Simulation summary

According to r2SCAN+rVV10, MnBr3 (space group P-1) has a mean atomic volume of 27 Å³/atom.